{"formula": "U2PdC2", "sg": "I4/mmm", "xc": "DFT (PBEsol)", "bulk modulus B [GPa]": 171}
{"formula": "Nb3Pd", "sg": "Pm-3n", "xc": "hybrid DFT (HSE06)", "bulk modulus B [GPa]": 203}
{"formula": "PtPdGeSi", "sg": "P4mm", "xc": "DFT-LDA", "bulk modulus B [GPa]": 173}
{"formula": "RbSbF4", "sg": "C2", "xc": "DFT (r2SCAN)", "bulk modulus B [GPa]": 20}
{"formula": "InBiS2", "sg": "C2/m", "xc": "SevenNet-0 (machine-learned potential)", "bulk modulus B [GPa]": 43}
{"formula": "InB2P3", "sg": "P63/m", "xc": "rVV10", "bulk modulus B [GPa]": 58}
{"formula": "PdPtLiZn", "sg": "I4/mmm", "case": "on the lattice of PdPtAuZn", "xc": "PET-OMAD-S (machine-learned potential)", "bulk modulus B [GPa]": 63}
{"formula": "LiZrPt2", "sg": "P4/mmm", "case": "on the lattice of LiNbPt2", "xc": "DFT (PBEsol)", "bulk modulus B [GPa]": 183}